First-principles data

Within optB88-vdW//r2SCAN+rVV10, the reaction Hf(OiPr)4 → Hf(OiPr)3* + OiPr* (Hf(OiPr)4 = tetraisopropoxohafnium) on amorphous MoO3 with 4.1 OH per nm² (a model of molybdenum's native oxide) (1.46 nm² cell) (remark: r2SCAN+rVV10 missed its lab check on barriers; from a constrained structure, not a true saddle; includes a rearrangement of the surface; one patch of a glass that a learned potential made) is found to have an activation barrier (from the adsorbed state) of 0.36 eV.
The reaction Si2H6(g) + H* → SiH3* + SiH4(g) (exchange with a surface group; the molecule's Si atom gives one of its own H atoms to the leaving group, and takes the surface's) at a surface Si atom on strained Si₀.₇₅Ge₀.₂₅(001)-(2×1):H, lattice-matched in plane to Si (strain −1.0%) (surface cell area 2.36 nm²) was studied in RPBE//r2SCAN+rVV10 (remark: not checked against measurements; one random arrangement of the alloy), where its activation barrier (from the adsorbed state) equals 1.54 eV, its transition-state energy (relative to the separated reactants) equals 1.93 eV, its reverse barrier (from the adsorbed products) equals 1.91 eV and its overall barrier (largest rise from any state to a later one, desorption included) equals 1.93 eV.
The ligand transfer F* + AlCl(CH3)2 → CH3* + AlFCl(CH3), which hands CH3 to a top Hf atom (originally bonded to 5 F and 1 O) on a-HfO₂ with 6.7 F/nm² (surface unit cell of 1.19 nm²) was studied in r2SCAN+rVV10 (remark: this method missed its lab check on barriers; one patch of a glass that a learned potential made; the barrier may be largely the molecule's release from another site; the surface is metastable, as it has a lower form), where its activation barrier (from the adsorbed state) equals 0.83 eV, its transition-state energy (relative to the separated reactants) equals -1.14 eV, its reverse barrier (from the adsorbed products) equals 0.31 eV and its overall barrier (largest rise from any state to a later one, desorption included) equals 2.31 eV.
The reaction C2H4(g) → C2H4* (addition to dangling bonds; one C atom bonds to each site) at two neighbouring atoms of a step's edge (bare C and bare C) on stepped (0001) surface of 4H-SiC (bilayer step height), all other surface sites capped by H (surface cell area 2.62 nm²) was studied in ωB97M-V//r2SCAN+rVV10 (remark: r2SCAN+rVV10 missed its lab check on barriers; a spin crossing wasn't calculated; a structure isn't fully relaxed; its electronic state is in doubt), where its activation barrier (from the adsorbed state) equals 0.45 eV, its transition-state energy (relative to the separated reactants) equals 0.16 eV, its reverse barrier equals 3.71 eV and its overall barrier (largest rise from any state to a later one) equals 0.45 eV.
Within optB88-vdW//r2SCAN+rVV10, the reaction Ru(tmm)(CO)2* + H2 → Ru(tmm)(CO)2(H2) (which leaves the surface) on AlN(0001), with NH2 on three in four of the top Al atoms and NH3 on the rest, carrying the product of Ru(tmm)(CO)3 → Ru(tmm)(CO)2* + CO (1.00 nm² surface unit cell) (remark: not checked against measurements; the polar slab has an unscreened field; the precursor's own reaction is doubtful) is found to have an activation barrier (from the adsorbed state) of 0.80 eV, a transition-state energy (relative to the separated reactants) of 0.68 eV, a reaction energy (from the separated reactants to the adsorbed products) of 0.04 eV, a reaction energy (from the separated reactants to the separated products) of 0.65 eV and a desorption energy of the gaseous product of 0.61 eV.
Within RPBE//r2SCAN+rVV10, the reaction SiH2Cl2(g) → SiHCl2* + H* (dissociative adsorption) at the two atoms of one dimer (bare Si and bare Si) on clean Si(001)-2×1, with one Ga atom in the nearest like top site that isn't bonded to the site (2.36 nm² cell) (remark: r2SCAN+rVV10 missed its lab check on barriers) is found to have an activation barrier (from the adsorbed state) of 0.21 eV, a transition-state energy (relative to the separated reactants) of 0.39 eV, a reverse barrier of 2.05 eV and an overall barrier (largest rise from any state to a later one) of 0.39 eV.
Within RPBE//r2SCAN+rVV10, the etch step (*O)2ZrF2 + HF(g) + H2O(g) → (*O)ZrF3···*OH + H2O(g) (HF adding across the Zr-O back bond, with H2O as the proton's relay; once the site has reacted with 1 HF; Zr in place of the reacting Si atom; the site also has a dative bond to *OH) on SiO₂(101) surface in the α-cristobalite phase with a silanol number of 4.9 OH/nm² (single silanols) (1.63 nm² supercell) (remark: r2SCAN+rVV10 missed its lab check on barriers; a lower adsorbed state, with the proton already passed, may exist) is found to have an activation barrier (from the adsorbed state) of 0.14 eV and an overall barrier (largest rise from any state to a later one, desorption included) of 0.51 eV.
Within rev-vdW-DF2//r2SCAN+rVV10, the reaction [C2H3O2]* + MoF6 → F* + [C2H3O2]MoF5* at a full inhibitor layer of acetic acid (bound by AcOH → C2H3O2* + ½ H2; 7.4 per nm²) on bare W(110) (1.48 nm² cell) (remark: not checked against measurements; the adsorbed precursor is ionized, so this holds only at about one per cell) is found to have an activation barrier (from the adsorbed state) of 3.54 eV.
The ligand transfer F* + GeCl4 → Cl* + GeFCl3, which hands Cl to a top Hf atom (originally bonded to 6 F) on (100)-oriented HfF₄ surface (surface unit cell of 1.52 nm²) was studied in RPBE//r2SCAN+rVV10 (remark: r2SCAN+rVV10 missed its lab check on barriers), where its activation barrier (from the adsorbed state) equals 0.67 eV, its transition-state energy (relative to the separated reactants) equals 1.29 eV, its reverse barrier (from the adsorbed products) equals 0.15 eV and its overall barrier (largest rise from any state to a later one, desorption included) equals 1.29 eV.
Within ωB97M-V//r2SCAN+rVV10, the reaction Mg(C5H5)2(g) + H* → MgC5H5* + C5H6(g) (exchange with a surface group; the molecule's C atom bonds to the surface group's H atom, and the rest of the molecule stays on the surface) at a surface Ga atom on H-covered GaN(0001) (H on three top atoms in four, 1.05 nm² cell) (remark: not checked against measurements; crowded by its periodic images; other bonds change too) is found to have an activation barrier (from the adsorbed state) of 1.64 eV, a transition-state energy (relative to the separated reactants) of 0.48 eV and a reverse barrier (from the adsorbed state) of 0.72 eV.
Within optB88-vdW//r2SCAN+rVV10, the reaction Hf(MeCp)2Me(OMe) → Hf(MeCp)2(OMe)* + Me* (Hf(MeCp)2Me(OMe) = methoxo(methyl)bis(methylcyclopentadienyl)hafnium) on amorphous TiO₂ with 4.1×10¹⁴ OH/cm² (1.46 nm² surface unit cell) (remark: r2SCAN+rVV10 missed its lab check on barriers; a lower path may exist; one patch of a glass that a learned potential made; the saddle covers only part of the step) is found to have an activation barrier (from the adsorbed state) of 0.96 eV and a transition-state energy (relative to the separated reactants) of -0.73 eV.
Within HSE06-D3(BJ)//r2SCAN+rVV10, the etch step (*N)2(*NH)SiCl + HF(g) + HF(g) → (*N)2(*NH)SiF + HCl(g) + HF(g) (HF replacing Cl, with a second HF as the proton's relay) on β-Si3N4(0001) with 6.0 Cl and 6.0 NH per nm² (1.50 nm² cell) (remark: r2SCAN+rVV10 missed its lab check on barriers) is found to have an activation barrier (from the adsorbed state) of 1.78 eV, a transition-state energy (relative to the separated reactants) of 1.26 eV and a reverse barrier (from the adsorbed products) of 2.19 eV.
Within r2SCAN+rVV10, the reaction Si-Si + HF → Si-F + H-Si of one molecule with one Si-Si bond in a-SiOₓ (x = 1.75, Si₄₀O₇₀ model) (at the bond giving the lowest saddle point located) (remark: barely checked against measurements; the glass is a bond-switching model; probably about 0.2 eV too low, to judge by coupled cluster on molecules; a higher saddle may lie on the way) is found to have an activation barrier (from the molecule's lowest state beside the bond) of 1.51 eV.
Within HSE06-D3(BJ)//r2SCAN+rVV10, the reaction CHO2* + H2 → HCOOH + H* at a full inhibitor layer of HCOOH (bound by HCOOH + OH* → CHO2* + H2O; 4.5 per nm²) on amorphous Al₂O₃ with 7.2×10¹⁴ OH/cm² (1.11 nm² surface unit cell) (remark: r2SCAN+rVV10 missed its lab check on layers' densities and losses; one patch of a glass that a learned potential made; the slab has a lower form) is found to have an activation barrier (from the adsorbed state) of 1.49 eV, a transition-state energy (relative to the separated reactants) of 1.40 eV, a reaction energy (from the separated reactants to the adsorbed products) of 1.09 eV, a reaction energy (from the separated reactants to the separated products) of 2.05 eV and a desorption energy of the gaseous product of 0.97 eV.
Within HSE06-D3(BJ)//r2SCAN+rVV10, the reaction AsH3(g) → AsH2* + H* (dissociative adsorption) at the two atoms of one dimer (bare Ge and bare Ge) on clean Ge₀.₈₇₅Sn₀.₁₂₅(001)-(2×1) strained to Ge (−1.9%) (surface cell area 2.56 nm²) (remark: r2SCAN+rVV10 missed its lab check on barriers; one random arrangement of the alloy) is found to have an activation barrier (from the adsorbed state) of 0.80 eV, a transition-state energy (relative to the separated reactants) of -0.13 eV and a reverse barrier of 1.66 eV.
The reaction SiHCl3(g) → SiHCl2* + Cl* (dissociative adsorption; the two halves go to the two atoms of one dimer) at whichever two nearby dimer atoms give the lowest path (bare Si and bare Si) on clean Si(001)-2×1, strained by −3.0% in its plane (2.22 nm² cell) was studied in r2SCAN+rVV10 (remark: this method missed its lab check on barriers), where its activation barrier (from the adsorbed state) equals 0.19 eV, its transition-state energy (relative to the separated reactants) equals -0.23 eV, its reverse barrier equals 2.17 eV and its overall barrier (largest rise from any state to a later one) equals 0.19 eV.
The reaction SiH2CH3* → SiH2* + CH3* (decomposition of an adsorbed fragment; the group's CH3 moves to a surface Si atom that is three or more bonds from its site, and its Si atom bonds to a surface Ge atom that is two bonds from its site) at the two atoms of one dimer (Si-SiH2CH3 and Si-H) on Si₀.₅Ge₀.₅(001)-(2×1) at the Si in-plane lattice parameter (ε = −2.0%), otherwise clean (surface cell area 2.36 nm²) was studied in RPBE//r2SCAN+rVV10 (remark: r2SCAN+rVV10 missed its lab check on barriers; a state with two lone dangling bonds may have a lower, spin-polarized form; one random arrangement of the alloy), where its activation barrier (from the start of the path) equals 1.42 eV and its reverse barrier equals 1.13 eV.
The reaction CCTBA → Co2(CO)5(C6H10)* + CO* (CCTBA = dicobalt hexacarbonyl tert-butylacetylene) on bare ruthenium(0001) (1.01 nm² surface unit cell) was studied in r2SCAN+rVV10 (remark: this method missed its lab check on barriers; a lower path may exist; the adsorbed molecule has a nearly broken bond), where its activation barrier (from the adsorbed state) equals 0.38 eV.
Within r2SCAN+rVV10, the etch step *AuF2 + *F → AuF3(g) (the Au is an adatom, and takes F from the terrace) on (111) surface of gold carrying 3.4 F per nm² on the terrace (surface unit cell of 1.16 nm²) (remark: not checked against measurements; a higher saddle may lie on the way) is found to have an activation barrier of 0.84 eV, a reverse barrier (from the adsorbed products) of 0.20 eV and an overall barrier (largest rise from any state to a later one, desorption included) of 3.47 eV.
The reaction Me* + H* → CH4 (ligand's removal by adsorbed hydrogen; following CH4 → Me* + H*) on clean (110) surface of Mo (surface cell area 1.12 nm²) was studied in rev-vdW-DF2//r2SCAN+rVV10 (remark: not checked against measurements; a higher saddle may lie on the way), where its activation barrier equals 1.47 eV and its reverse barrier (from the adsorbed products) equals 0.65 eV.
The etch step (*Ge)GeCl3 + Cl(g) → *Ge• + GeCl4(g) (Cl• breaking the last Ge-Ge back bond; once the site has reacted with 2 Cl2) on dimer-reconstructed Ge(100)-(2×1) surface with each dimer atom capped by one Cl (surface unit cell of 1.28 nm²) was studied in rev-vdW-DF2//r2SCAN+rVV10 (remark: r2SCAN+rVV10 missed its lab check on barriers; includes the strain of a crowded layer; semilocal DFT tends to lower or remove radicals' barriers), where its activation barrier (from the adsorbed state) equals 0.21 eV, its reverse barrier (from the adsorbed products) equals 3.22 eV and its overall barrier (largest rise from any state to a later one, desorption included) equals 0.32 eV.
Within rev-vdW-DF2//r2SCAN+rVV10, the reaction H* + H* → H2(g) (recombinative desorption) at two bonded surface atoms (Ga-H and As-H) on otherwise clean GaAs(111)A-2×2 (1.66 nm² cell) (remark: r2SCAN+rVV10 missed its lab check on barriers; a higher saddle may lie on the way) is found to have an activation barrier of 1.18 eV and a reverse barrier (from the adsorbed products) of 1.55 eV.
The reaction O-GaMe2* + H2O → O-GaMe(OH)* + CH4 (co-reactant's ligand exchange; following O-H* + GaMe3 → O-GaMe2* + CH4; the grafted Ga is bonded to one O and one OH of the surface) on hydroxylated ZnO (wurtzite) (0001), 5.6 bridging OH/nm^2 (surface cell area 1.08 nm²) was studied in r2SCAN+rVV10 (remark: this method missed its lab check on barriers; the barrier may be largely the molecule's release from another site; the polar slab has an unscreened field), where its activation barrier (from the adsorbed state) equals 1.19 eV, its transition-state energy (relative to the separated reactants) equals -0.06 eV, its reverse barrier (from the adsorbed products) equals 1.55 eV and its overall barrier (largest rise from any state to a later one, desorption included) equals 1.19 eV.
Within HSE06-D3(BJ)//r2SCAN+rVV10, the reaction SiCl2(g) + H* → SiHCl2* (insertion in a surface bond) at a surface Si atom on H-covered Si(001)-2×1, with one P atom just under the site (surface cell area 2.36 nm²) (remark: not checked against measurements; a barrierless path may exist; its electronic state is in doubt; other bonds change too) is found to have an activation barrier (from the start of the path) of 0.64 eV, a transition-state energy (relative to the separated reactants) of -0.55 eV and a reverse barrier of 1.58 eV.
The reaction Si(nBu)(OH)3 → C4H11O3Si* + H* (by O-H scission, with the H going to the surface's N; Si(nBu)(OH)3 = butyltrihydroxysilane) on clean (100) surface of TiN (1.16 nm² surface unit cell) was studied in RPBE//r2SCAN+rVV10 (remark: r2SCAN+rVV10 missed its lab check on barriers), where its activation barrier (from the adsorbed state) equals 0.19 eV and its transition-state energy (relative to the separated reactants) equals 0.41 eV.
The ligand transfer F* + Al(CH3)3 → CH3* + AlF(CH3)2, which hands CH3 to a top La atom (originally bonded to 9 F) on (0001)-oriented LaF₃ surface (surface unit cell of 1.33 nm²) was studied in HSE06-D3(BJ)//r2SCAN+rVV10 (remark: r2SCAN+rVV10 missed its lab check on barriers; a higher saddle may lie on the way; a lower path may exist), where its activation barrier (from the adsorbed state) equals 1.64 eV, its transition-state energy (relative to the separated reactants) equals 0.04 eV and its reverse barrier (from the adsorbed products) equals 0.44 eV.
The reaction Si-N + H2O → Si-OH + H-N of one molecule with one Si-N bond in Hf₂Si₂O₅N₂ in the amorphous state (for a single 1.69 Å bond selected for its low transition-state energy, attacked Si coordinated by 3 O and 1 N, leaving N by 1 Si and 3 Hf at 95°, 97° and 138° to that bond) was studied in rev-vdW-DF2 on r2SCAN+rVV10 geometries (remark: barely checked against measurements; a learned potential made the glass; other bonds change too; probably about 0.2 eV too low, to judge by coupled cluster on molecules; the search is unsure in glasses with a metal; includes the molecule's move from another atom, where it may react more easily; the attacked bond doesn't fully break), where its activation barrier (from the molecule's lowest state beside the bond) equals 0.84 eV.
The reaction O-H* + Ru(C6H6)(chd) → O-Ru(C6H6)(chd·H)* (Ru(C6H6)(chd) = (benzene)(1,3-cyclohexadiene)ruthenium) on amorphous WO₃ slab with a surface OH density of 4.1 per nm², modeling the native oxide on tungsten (1.46 nm² surface unit cell) was studied in HSE06-D3(BJ)//r2SCAN+rVV10 (remark: r2SCAN+rVV10 missed its lab check on barriers; a lower path may exist; one patch of a glass that a learned potential made; the saddle may be that of another motion), where its activation barrier (from the adsorbed state) equals 0.16 eV and its transition-state energy (relative to the separated reactants) equals -0.76 eV.